{"formula": "monoclinic hafnia", "case": "Co interstitial (Coᵢ), total magnetic moment 1 μB for q = -2 and 0 μB for q = -3", "xc": "DFT-HSE06", "remark": "one charge is never the lowest (negative U); may be a broken-symmetry spin state", "mass-weighted structural difference ΔQ = (Σ m_i ΔR_i²)^½ between charge states -2 and -3 [amu^½ Å]": 2.95, "ΔR_max between charge states -2 and -3 [Å]": 0.16}